Ti4MgN5 (Immm, #71) by DFT (PBEsol) -> bulk modulus 269 GPa
BiSnTl (I4mm, #107) by DFT (PBEsol) -> density of states within about 0.2 eV of the Fermi level 0.583 states/eV per atom, mean Fermi velocity 9.177 10⁵ m/s
Pt2NiSi3 (R3m), -3% biaxial strain in the (11-20) plane, other dimensions held by SOGGA -> density of states within about 0.2 eV of the Fermi level 0.387 states/eV per atom
Kr (Fm-3m), +3% biaxial strain in the (111) plane by MACE-MPA-0+D3(BJ) (machine-learned potential) -> energy relative to the unstrained cell 0.369 meV/atom, mean in-plane stress, positive in tension -0.096 GPa